According to PBEsol, LiBGeO4 (I-4, tetragonal) ([110], [001] shear strain component = +4.5%) has a calculated band gap of 4.49 eV. At the r2SCAN+rVV10 level, calcite-type FeCO3 (remark: not the ground state) shows a magnetic moment of 0.00 μB per atom. According to r2SCAN, MnCoNi6 (P4/mmm, tetragonal) (+1.6% (001) biaxial strain) has a calculated band gap of 0.00 eV. According to EAM (force field), CoNiCu2 (P3m1, trigonal) (-1.6% (0001) biaxial strain) has a volume of 11.2 Å³ per atom. According to PBEsol, TiVSiGe (Pm, monoclinic) (-0.8% (010) biaxial strain) has a longest distance from Ge to its first shell of neighbours of 2.912 Å and a strain normal to the (010) plane of 0.922 %. According to r2SCAN, GaAlNAs (R3m, rhombohedral) (+1.5% (0001) biaxial strain) has a volume of 17.0 Å³ per atom. At the PBEsol level, MnCoSi (P63/mmc, hexagonal) shows a density of 7.157 g/cm³, a mean distance to the nearest neighbour of 2.333 Å, a lattice constant a of 3.930 Å, a lattice constant c of 4.925 Å and a mean distance from the Si site to its 11 nearest neighbours of 2.475 Å. In the lab, MnCoSi (P63/mmc) shows a = 4.03, c = 5.29 Å (hexagonal Ni2In type, 1273 K). According to optB88-vdW, Fe4SeTe3 (P4mm) has a density of states within about 0.2 eV of the Fermi level of 0.711 states/eV per atom, a spin polarisation near the Fermi level of 16.06 % and a largest spin moment on one atom of 2.085 μB. According to HSE06, a free-standing 2D crystal of WSeS (remark: doubtful) has an ionization energy of 5.63 eV. At the SCAN level, TaTi2VO8 (Pmmm) shows a magnetic moment of 0.16 μB per atom. At the PBEsol level, PdRhCo4Pt2 (P2/m, monoclinic) shows a volume of 12.8 Å³ per atom. At the PBE level, WMo5N6 (C2/m, monoclinic) shows a volume of 10.1 Å³ per atom.